Simulation summary

Compound & Case & Functional & Remark & Fermi-referenced Mo 3d5/2 XPS binding energy calibrated to a single measured peak [eV] & ΔE$_B$(Mo 3d5/2) relative to the substrate line [eV] & Mo 3d5/2 core-level shift excluding final-state screening, relative to the same line of the substrate [eV] & Final-state (screening) contribution to the Mo 3d5/2 binding energy shift from the substrate line [eV] \\
\hline
p(2×1)-O/Mo(110) (0.5 ML, threefold hollow) & surface Mo atom (bonded to 2 O and 10 Mo, and to Cl of the adsorbate; 1.2 Å below the adsorbate-free surface's top heavy atom; one of 2 alike) beside reacted HfCl4 (split into Cl3Hf (on Mo and O) and Cl (on Mo)), adsorption density 0.89 nm⁻² & r2SCAN ΔSCF on r2SCAN+rVV10 geometries & its lab check passed, but had no case like this; other products may be lower & 228.31 & 0.41 & 0.46 & -0.05 \\